Simulation summary

Crystal  Case  Theory  Remark  Result
C dangling bond (backed by three Si, a C adatom over a second-layer C) near the interface of nitrided SiO2 on the polar faces of 4H-SiC  0.4 Å into the amorphous SiO2 from interface 1, the Si face, (0001), of 4H-SiC against nitrided SiO2  HSE06  one site in one model  net spin moment (charge state 0) 1 μB; length of the C atom's shortest bond, to Si (charge state 0) 1.979 Å; intrinsic atomic orbital (IAO) charge of the C atom (charge state 0) -0.70 e; largest Hirshfeld spin of one atom, on C (charge state 0) 0.69 μB
O vacancy in the near-interface region of crystalline monoclinic HfO2(001) on amorphous SiO2  site bonded to 3 Hf atoms, 5.9 Å on the monoclinic HfO2 side of interface 1  HSE06  one site in one model  net spin moment (charge state -2) 0.00 μB; shortest distance across the vacancy, Hf-Hf (charge state -2) 3.12 Å